{"formula": "Ru(DMPD)2/NH3 thermal ALD process for Ru on Ru(0001)", "case": "doses: 10 Pa for 2 s then 100 Pa for 10 s, with 5 s purges, dmpd: 2,4-dimethylpentadienyl", "xc": "a mean-field microkinetic model on rev-vdW-DF2 (worse than guessing on published processes)", "remark": "this model missed its lab check; the model has no sink for the precursor's carbon, so any that stays limits growth; self-limited growth, with solid C favoured", "net growth per cycle (GPC) of Ru at 400 °C [atoms/nm²]": 0.94}